TASK gives a Ge vacancy near the interface of SiO2 on Si0.75Ge0.25(110) strained to Si (2.6 Å into the Si0.75Ge0.25 from interface 2, at a site bonded to 4 Si) (remark: one site in one model; includes a wider rearrangement of the stack; the defect moves or rebonds away from this site; not converged with the cell's size; the same calculation in HSE06 missed its lab check) an Et − Ev (0/-1), Si0.75Ge0.25 of 0.39 eV.